According to r²SCAN+U, NaUICl₄ (space group C2/m, no. 12) has a net spin moment of 0.29 μB/atom.